Simulation summary

Crystal	Space group	System	Method	Remark	Result
Ge3Si5	Pm	P substituting for Si (site 4 of 5), 1 in 20	PBEsol	-	computed widest gap near the Fermi level 0.297 eV; computed gap between filled and empty levels 0.000 eV
Na4Au2CSe	Amm2	-	PBEsol	doubtful	density of states within about 0.4 eV of the Fermi level 0.065 states/eV per atom
B5NP4	Cm	V_{B}[0] center (site 1 of 5), 30-atom supercell, referenced to the pure elements	PBE+D3(BJ)	doubtful: it includes the strain energy of another functional's geometry	formation energy 3.6 eV
AlBP2	P-4m2	-	PBE0	-	computed band gap 2.2 eV